{"compound": "Mo", "space_group": "Im-3m", "system": "Ni on Mo's site", "method": "PBEsol on r2SCAN geometries", "remark": "not checked against measurements", "solution energy of Ni relative to bulk Ni [eV]": 0.82}
{"compound": "Be_i in amorphous Al2O3", "system": "net charge 0, mean of per-cell minimum-energy sites", "method": "HSE06 on r2SCAN geometries", "remark": "not checked against measurements; a learned potential made the glass", "solution energy with a gas-phase Be atom as reference [eV]": -2.95}
{"compound": "hydrogenated amorphous silicon nitride (SiN:H) with 20% H (modelled as Si44N62H26)", "system": "one Kr atom, at one cell's lowest site, centred 0.73 Å from the nearest atom of the undisturbed glass, closest contact Kr to H 2.29 Å", "method": "rev-vdW-DF2 on r2SCAN+rVV10 geometries", "remark": "not checked against measurements; the glass is a bond-switching model", "solution energy (relative to the free gas, negative if bound) [eV]": 0.54}
{"compound": "Ti2CN", "space_group": "I41/amd", "system": "Cu on N's site, an ordered alloy", "method": "RPBE on r2SCAN geometries", "remark": "not checked against measurements", "dissolution energy of Cu with bulk Cu and N2 as reference states [eV]": 5.05}
{"compound": "amorphous SiBCN with 8 at.% H (Si28B24N54C8H10 model)", "system": "one CH4 molecule, lowest-energy interstitial site of one cell, centre 2.61 Å from the nearest pristine host atom, shortest nonbonded contact H···H 2.04 Å", "method": "r2SCAN on r2SCAN+rVV10 geometries", "remark": "not checked against measurements; the glass is a bond-switching model; bonds of the glass change; for the intact gas, which may also react with the glass; counted from a lower form of the glass", "solution energy (relative to the free gas, negative if bound) [eV]": 0.25}
{"compound": "Ti", "space_group": "P63/mmc", "system": "point defect C_i, energetically preferred site, surrounded by 6 Ti, C chemical potential set by diamond", "method": "r2SCAN+rVV10 on rescaled r2SCAN geometries", "remark": "the same calculation in r2SCAN missed its lab check on heats of solution", "solution energy E_sol excluding zero-point energy [eV]": -1.94}
{"compound": "SiO2 glass", "system": "one H2 molecule, guest in the most stable position of one cell, its centre 3.12 Å from the nearest atom of the empty glass, nearest guest–host pair H–O at 2.80 Å", "method": "r2SCAN on r2SCAN+rVV10 geometries", "remark": "not checked against measurements; a learned potential made the glass", "solution energy (relative to the free gas, negative if bound) [eV]": -0.04}
{"compound": "Al3Ti", "space_group": "I4/mmm", "system": "point defect Fe_Al, lowest-energy inequivalent site, rich limits bounded by the elemental phases or spontaneous vacancy formation, competing compounds not considered", "method": "optB86b-vdW on r2SCAN geometries", "remark": "not checked against measurements", "solution energy of Fe under Ti-rich conditions, relative to bulk Fe [eV]": 0.69, "solution energy of Fe under Al-rich conditions, relative to bulk Fe [eV]": 1.23}
{"compound": "Si42C10O64 model of amorphous silicon oxycarbide containing 9 at.% carbon and no hydrogen", "system": "one Xe atom, guest in the most stable position of one cell, its centre 3.45 Å from the nearest atom of the empty glass, nearest guest–host pair Xe–O at 3.46 Å", "method": "PBE0-D3(BJ) on r2SCAN+rVV10 geometries", "remark": "not checked against measurements; the glass is a bond-switching model", "solution energy (relative to the free gas, negative if bound) [eV]": -0.46}
{"compound": "an extra Ca atom in organosilicate glass (SiCOH) with one methyl group to three Si", "system": "charge +2, Fermi level at mid-gap, mean over cells' lowest sites", "method": "r²SCAN", "remark": "not checked against measurements; the glass is a bond-switching model", "solution energy relative to bulk Ca [eV]": -1.32, "solution energy with a gas-phase Ca atom as reference [eV]": -3.43}
{"compound": "one extra K atom in porous carbon-doped silicon oxide (SiCOH) with two methyl groups for each three Si", "system": "q = +1, E_F = E_g/2 above the VBM, average of the lowest-energy sites of all cells", "method": "HSE06 on r2SCAN geometries", "remark": "not checked against measurements; the glass is a bond-switching model", "solution energy with a gas-phase K atom as reference [eV]": -2.72}
{"compound": "amorphous ZrO2", "system": "one He atom, at one cell's lowest site, centred 2.34 Å from the nearest atom of the undisturbed glass, closest contact He to O 2.43 Å", "method": "r2SCAN+rVV10", "remark": "not checked against measurements; a learned potential made the glass", "solution energy (relative to the free gas, negative if bound) [eV]": 0.20, "ZPE correction to the solution energy [eV]": 0.05}
{"compound": "TaC", "space_group": "Fm-3m", "system": "point defect B_i, B at the most stable site, with 3 C and 1 Ta neighbors, relative to α-rhombohedral boron", "method": "PBEsol on rescaled r2SCAN geometries", "remark": "not checked against measurements", "solution energy E_sol excluding zero-point energy [eV]": 3.68}
{"compound": "Ta2N", "space_group": "P-31m", "system": "point defect Si_N, lowest-energy inequivalent site", "method": "r²SCAN", "remark": "not checked against measurements", "dissolution energy of Si with bulk Si and N2 as reference states [eV]": 5.15}
{"compound": "extra Bi atom in organosilicate glass (SiCOH) with one methyl group to each Si", "system": "q = -1, E_F = E_g/2 above the VBM, average of the lowest-energy sites of all cells", "method": "r²SCAN", "remark": "not checked against measurements; the glass is a bond-switching model", "solution energy relative to bulk Bi [eV]": 3.90, "solution energy with a gas-phase Bi atom as reference [eV]": 1.62}
{"compound": "a-SiO2 (1 OH per 6 Si, Si36O75H6 supercell)", "system": "one Ar atom, guest in the most stable position of one cell, its centre 3.29 Å from the nearest atom of the empty glass, nearest guest–host pair Ar–O at 3.30 Å", "method": "r2SCAN+rVV10", "remark": "not checked against measurements; the glass is a bond-switching model", "solution energy (relative to the free gas, negative if bound) [eV]": -0.26, "ZPE correction to the solution energy [eV]": 0.01}
{"compound": "an extra Mg atom in hydrogenated amorphous silicon, with 10% H", "system": "charge +1, Fermi level at mid-gap, mean over cells' lowest sites", "method": "PBEsol on r2SCAN geometries", "remark": "not checked against measurements; a learned potential made the glass; charge or spin leaves the guest in some cells; the glass settled further in some cells; this method may prefer other sites", "solution energy relative to bulk Mg [eV]": 0.19, "solution energy with a gas-phase Mg atom as reference [eV]": -1.53}
{"compound": "hydrogenated amorphous silicon carbonitride (SiCN:H) with 21% H (modelled as Si46N32C26H28)", "system": "one Cl2 molecule, at one cell's lowest site, centred 1.77 Å from the nearest atom of the undisturbed glass, closest contact Cl to H 1.93 Å", "method": "r2SCAN on r2SCAN+rVV10 geometries", "remark": "not checked against measurements; the glass is a bond-switching model; for the intact gas, which may also react with the glass", "solution energy (relative to the free gas, negative if bound) [eV]": 1.35}
{"compound": "TiN", "space_group": "Fm-3m", "system": "point defect Zn_Ti, Δμ_i ≤ 0 and vacancy E_f ≥ 0 as the only bounds on the rich limits, no limits from other compounds", "method": "optB86b-vdW on r2SCAN geometries", "remark": "not checked against measurements", "solution energy of Zn under Ti-rich conditions, relative to bulk Zn [eV]": 3.21, "solution energy of Zn under N-rich conditions, relative to bulk Zn [eV]": 0.70}
{"compound": "sp²-bonded a-BN", "system": "one NH3 molecule, guest in the most stable position of one cell, its centre 1.93 Å from the nearest atom of the empty glass, nearest guest–host pair N–B at 1.58 Å", "method": "r2SCAN on r2SCAN+rVV10 geometries", "remark": "not checked against measurements; the glass is a bond-switching model; bonds of the glass change; for the intact gas, which may also react with the glass", "solution energy (relative to the free gas, negative if bound) [eV]": -0.89}
{"compound": "Al2Cu", "space_group": "I4/mcm", "system": "point defect Ni_Cu", "method": "optB86b-vdW on r2SCAN geometries", "remark": "not checked against measurements", "E_sol(Ni), μ_Ni = E_bulk(Ni), μ_Cu = E_bulk(Cu) [eV]": -0.91}
{"compound": "AlIr", "space_group": "Pm-3m", "system": "V_Al–N complex, N coordinated by 3 Al and 2 Ir, vacancy formation energy included, N from NH3 releasing H2, removed Al referenced to elemental Al", "method": "r2SCAN+rVV10 on rescaled r2SCAN geometries", "remark": "not checked against measurements; the real crystal is probably full of vacancies, unlike this ideal one", "solution energy E_sol excluding zero-point energy [eV]": 5.59, "solution energy including r2SCAN zero-point energy [eV]": 5.18}
{"compound": "Y_i in amorphous SiO2", "system": "q = +2, E_F = E_g/2 above the VBM, average of the lowest-energy sites of all cells", "method": "PBEsol on r2SCAN geometries", "remark": "not checked against measurements; a learned potential made the glass; charge or spin leaves the guest in some cells", "solution energy relative to bulk Y [eV]": 0.01, "solution energy with a gas-phase Y atom as reference [eV]": -4.60}
{"compound": "Cu", "space_group": "Fm-3m", "system": "I bound to a monovacancy, I coordinated by 12 Cu, vacancy formation energy included, I from HI releasing H2", "method": "r2SCAN+rVV10 on rescaled r2SCAN geometries", "remark": "not checked against measurements", "solution energy E_sol excluding zero-point energy [eV]": 2.89, "solution energy including r2SCAN zero-point energy [eV]": 2.90}